First-principles data

clean Al(111), C atom (in C6H7; bonded to 3 H and C) of reacted Pt(MeCp)Me3 (split into C3H9Pt (on Al) and C6H7 (on Al)), surface coverage 0.91 nm⁻²; r2SCAN+rVV10 (remark: other products may be lower); bond length C-H 1.09 Å; bond length C-C 1.49 Å; height above the adsorbate-free surface's top heavy atom 4.1 Å
silylated SiO₂ (α-cristobalite, (101) face) with 2.4 –OSi(CH₃)₃ and 2.4 residual OH per nm², surface C atom (bonded to 3 H, and to C of the adsorbate; 1.3 Å below the adsorbate-free surface's top heavy atom) beside reacted C2H2 (turned into C3H5 (with CH3 from the slab, on Si)), surface coverage 0.61 nm⁻²; r2SCAN+rVV10 (remark: one of several forms of this termination; other products may be lower); bond length C-H 1.09 Å; bond length C-C (to the adsorbate) 1.49 Å
bare Ru(0001), C atom (bonded to H and 2 C, and to 3 Ru of the surface) of intact adsorbed HfCp2Me2, coverage 0.99 per nm²; r2SCAN+rVV10 (remark: partly dissociated, with a bond stretched by over 18%); bond length C-H 1.17 Å; bond length C-C 1.46 Å; shortest bond length C-Ru (to the surface) 2.20 Å; longest bond length C-Ru (to the surface) 2.50 Å; height above the adsorbate-free surface's top heavy atom 1.8 Å
W(110), with half a layer of O in threefold hollows (2×1), C atom (in C6H14N; bonded to H, N and 2 C; C-N 1.51 Å, C-C 1.53 Å) of the adsorbed product of the step SiH3(NiPr2) → SiH3* + NiPr2*, coverage 0.88 per nm²; r2SCAN+rVV10 (remark: the product may have lower forms); bond length C-H 1.10 Å; height above the adsorbate-free surface's top heavy atom 1.8 Å
bare anatase TiO2(101), C atom (in C9H21O3Ti; bonded to H, O and 2 C; C-O 1.41 Å, C-C 1.52 Å) of the adsorbed product of the step Ti(OiPr)4 → Ti(OiPr)3* + OiPr*, coverage 0.86 per nm²; r2SCAN+rVV10 (remark: the product may have lower forms); bond length C-H 1.10 Å; height above the adsorbate-free surface's top heavy atom 4.1 Å
bare Si(100), with buckled dimers (p(2×2)), C atom (bonded to 3 H and C) of intact adsorbed EtNH2, coverage 0.85 per nm²; r2SCAN+rVV10; bond length C-H 1.09 Å; bond length C-C 1.51 Å; height above the adsorbate-free surface's top heavy atom 2.9 Å
Ir(111), with a quarter layer of O in fcc hollows (2×2), C atom (bonded to H and 2 C, and to Ir of the surface; one of 3 alike) of intact adsorbed CpH, coverage 0.98 per nm²; r2SCAN+rVV10 (remark: a bond of the surface opens); bond length C-H 1.08 Å; shortest bond length C-C 1.42 Å; longest bond length C-C 1.52 Å; bond length C-Ir (to the surface) 2.20 Å; height above the adsorbate-free surface's top heavy atom 1.1 Å
amorphous HfO2 with 6.7 OH per nm², C atom (in a molecule with no bond to the surface; bonded to 2 H and 2 C; one of 2 alike) of intact adsorbed 3-hexyne, coverage 0.84 per nm²; r2SCAN+rVV10 (remark: one small patch, and a learned potential made the glass); bond length C-H 1.10 Å; shortest bond length C-C 1.46 Å; longest bond length C-C 1.53 Å; height above the adsorbate-free surface's top heavy atom -0.1 Å
bare C54-TiSi2(001), C atom (bonded to H, C and 2 Co, and to Ti of the surface) of intact adsorbed dicobalt hexacarbonyl tert-butylacetylene, coverage 0.64 per nm²; r2SCAN+rVV10 (remark: the thin slab distorts; the surface is metastable, as it has a lower form; partly dissociated, with a bond stretched by over 18%); bond length C-H 1.13 Å; bond length C-C 1.35 Å; shortest bond length C-Co 1.96 Å; longest bond length C-Co 1.98 Å; bond length C-Ti (to the surface) 2.04 Å; height above the adsorbate-free surface's top heavy atom 2.0 Å
hydroxyl-covered monoclinic ZrO₂(1̄11) with a bridging OH density of 4.5 × 10¹⁴ cm⁻², C atom (bonded to 3 H and Pt; one of 3 alike) of intact adsorbed Pt(MeCp)Me3, surface coverage 0.75 nm⁻²; r2SCAN+rVV10; bond length C-H 1.09 Å; bond length C-Pt 2.06 Å; height above the adsorbate-free surface's top heavy atom 4.2 Å
a-Al₂O₃ (7.2 F/nm²), C atom (bonded to 3 H and Si; one of 3 alike) of intact adsorbed SiHMe3, surface coverage 0.90 nm⁻²; r2SCAN+rVV10 (remark: one small patch, and a learned potential made the glass; the surface is metastable, as it has a lower form); bond length C-H 1.09 Å; bond length C-Si 1.85 Å; height above the adsorbate-free surface's top heavy atom 0.8 Å
clean Mo(110), C atom (bonded to 2 H, N and C; one of 2 alike) of intact adsorbed HNEt2, surface coverage 0.89 nm⁻²; r2SCAN+rVV10; bond length C-H 1.10 Å; bond length C-N 1.49 Å; bond length C-C 1.51 Å; height above the adsorbate-free surface's top heavy atom 3.2 Å
pristine TiN(100), C atom (in C5H5; bonded to H and 2 C, and to Ti of the surface; one of 2 alike) of reacted NiCp2 (split into C5H5Ni (on N) and C5H5 (on Ti)), surface coverage 0.86 nm⁻²; r2SCAN+rVV10 (remark: other products may be lower); bond length C-H 1.08 Å; shortest bond length C-C 1.41 Å; longest bond length C-C 1.43 Å; bond length C-Ti (to the surface) 2.59 Å; height above the adsorbate-free surface's top heavy atom 2.5 Å
pristine In₀.₅Ga₀.₅As(110), C atom (bonded to H, O and 2 C) of intact adsorbed iPrOH, surface coverage 0.69 nm⁻²; r2SCAN+rVV10 (remark: the alloy is an ordered stand-in); bond length C-H 1.09 Å; bond length C-O 1.46 Å; bond length C-C 1.51 Å; height above the adsorbate-free surface's top heavy atom 2.3 Å
bare Rh(111), C atom (in CH3; bonded to 3 H, and to Rh of the surface) of the adsorbed product of the step SiMe3* → SiMe2* + Me* (earlier: SiMe3(NMe2) dissociates at its bond to NMe2), coverage 1.01 per nm²; r2SCAN+rVV10 (remark: the product may have lower forms); bond length C-H 1.09 Å; bond length C-Rh (to the surface) 2.07 Å; height above the adsorbate-free surface's top heavy atom 2.2 Å
clean Ta(110), C atom (bonded to H and 2 C, and to 2 Ta of the surface) of intact adsorbed hexafluoroacetylacetone (enol), surface coverage 0.81 nm⁻²; r2SCAN+rVV10; bond length C-H 1.09 Å; bond length C-C 1.51 Å; shortest bond length C-Ta (to the surface) 2.37 Å; longest bond length C-Ta (to the surface) 2.41 Å; height above the adsorbate-free surface's top heavy atom 1.9 Å